DFT results

Compound & Case & Theory & Remark & Result \\
\hline
a-SiO$_{2}$ with a surface OH coverage of 4.1 per nm² & methoxo(methyl)bis(methylcyclopentadienyl)hafnium adsorbed on a full inhibitor layer of acetic acid (bound by AcOH + OH* → C2H3O2* + H2O; 3.4 per nm²), 1.45 nm² supercell & HSE06-D3(BJ)//r²SCAN+rVV10 & not checked against measurements; one patch of a glass that a learned potential made; the slab has a lower form & molecular adsorption energy (negative if bound) -0.91 eV \\
amorphous In-Zn-O with In:Zn = 1:1 & O atom (bonded to 1 In and 3 Zn at 1.91 to 2.23 Å), defect-free, melt-quenched sample 4 & r2SCAN & such values missed their lab check; a learned potential made the glass & quadrupole coupling C_Q of ¹⁷O 2.97 MHz; field-gradient asymmetry η 0.24 \\
bare C54-phase TiSi$_{2}$(001) & reaction Ru(EtCp)(NC4H4) → C11H12NRu* + H* (by C-H scission; Ru(EtCp)(NC4H4) = (ethylcyclopentadienyl)(pyrrolyl)ruthenium), 1.57 nm² supercell & r²SCAN+rVV10 & not checked against measurements; other bonds change too; the slab has a lower form & reaction energy (from the separated reactants to the adsorbed products) -3.80 eV \\
initially clean Cu(100) after adsorption of 3.9 Br atoms per nm² & removal of one surface atom as CuBr2(g), 1.01 nm² surface cell & r²SCAN+rVV10 & not checked against measurements; an upper bound & removal energy (at the easiest site found, with any ligands taken from the surface) 5.47 eV \\